Calculated properties

According to HSE06, Li6TiI8 (R-3m) has a maximum absolute local magnetic moment on Ti (atomic-sphere integration) of 1.70 μB.
According to HSE06, Cs$_2$UOBr$_5$ (#107) has a maximum absolute local magnetic moment on U (atomic-sphere integration) of 0.78 μB.
According to HSE06, barium yttrium copper oxide (BaYCu$_2$O$_5$) (#123) has a maximum absolute local magnetic moment on Cu (atomic-sphere integration) of 0.80 μB and a maximum absolute local magnetic moment on O (atomic-sphere integration) of 0.38 μB.
According to HSE06, Co$_2$(SO$_4$)$_3$ (#2) has a maximum absolute local magnetic moment on Co (atomic-sphere integration) of 3.14 μB and a maximum absolute local magnetic moment on O (atomic-sphere integration) of 0.11 μB.
According to HSE06, cobalt neptunium fluoride (CoNpF$_6$) (#12) has a maximum absolute local magnetic moment on Co (atomic-sphere integration) of 2.66 μB and a maximum absolute local magnetic moment on Np (atomic-sphere integration) of 2.59 μB.
At the HSE06 level, yttrium platinum silicide (Y$_2$PtSi$_2$) (#12) shows a maximum absolute local magnetic moment on Y (atomic-sphere integration) of 0.13 μB.
According to HSE06, thallium manganese vanadium fluoride (Tl$_3$Mn$_2$VF$_9$) (#164) has a maximum absolute local magnetic moment on Mn (atomic-sphere integration) of 4.27 μB and a maximum absolute local magnetic moment on V (atomic-sphere integration) of 2.29 μB.
According to HSE06, Mn$_3$Fe$_2$Nb(PO$_4$)$_6$ (#1) has a maximum absolute local magnetic moment on Fe (atomic-sphere integration) of 3.46 μB and a maximum absolute local magnetic moment on Mn (atomic-sphere integration) of 3.32 μB.
According to HSE06, strontium yttrium iridium oxide (SrY$_2$IrO$_6$) (#14) has a maximum absolute local magnetic moment on Ir (atomic-sphere integration) of 0.52 μB.
According to HSE06, sodium lithium osmium oxide (Na$_4$LiOsO$_6$) (#12) has a maximum absolute local magnetic moment on Os (atomic-sphere integration) of 0.42 μB.
At the HSE06 level, cesium bismuth copper chloride (Cs$_4$Bi$_2$CuCl$_{12}$) (#12) shows a maximum absolute local magnetic moment on Cu (atomic-sphere integration) of 0.64 μB.
At the HSE06 level, Rb$_5$PdPoO$_2$ (#123) shows a maximum absolute local magnetic moment on Pd (atomic-sphere integration) of 0.49 μB and a maximum absolute local magnetic moment on O (atomic-sphere integration) of 0.22 μB.